DFT results

At the SevenNet-l3i5 (machine-learned potential) level, the (100) surface plane of ordered In0.2Ga0.8Sb (space group Imm2, #44) (4.4 Å slab) shows a surface energy of 0.34 J/m².

According to PBEsol+D3(BJ), the (110) surface plane of PbSbO2I (space group P21/m, #11) (11.0 Å slab) has an electron affinity of 3.58 eV.

At the HSE12s level, a neutral Si vacancy (next to 3 Mo, 5 Si and 2 Ta) in Ta2MoGe2Si4 (space group C2) (27-atom cell) shows a density of states within about 0.4 eV of the Fermi level of 0.272 states/eV per atom.

At the r2SCAN level, the (110) surface plane of ZnCoIrZr (space group F-43m, #216) (4.3 Å slab) shows a mean distance to the nearest neighbour of 2.464 Å, a distance between the film's outermost nuclei of 2.511 Å and a shortest distance between two atoms of 2.374 Å.

According to LDA, the B_Ge defect in thortveitite-type Sc2Ge2O7 (space group C2/m, #12) (substituted fraction x = 1/6) has a net spin moment of the cell of 1 μB and a largest spin moment on one atom of 0.512 μB.

At the r²SCAN+SOC level, the Cu_Ir defect in Ga2Ir2LaSr (space group P-3m1, #164) (substituted fraction x = 1/8) shows a density of states within about 0.4 eV of the Fermi level of 0.564 states/eV per atom.

According to ωB97X, AlSc2YN4 (space group R-3m, #166) has a theoretical widest gap near the Fermi level of 5.699 eV and a theoretical gap between filled and empty levels of 5.699 eV.

At the AM05 level, a film, in (111) orientation, of Sn3Y (around 11 angstroms thick, outermost tin swapped out for palladium) (remark: doubtful) shows a density of states within about 0.2 eV of the Fermi level of 0.295 states/eV per atom.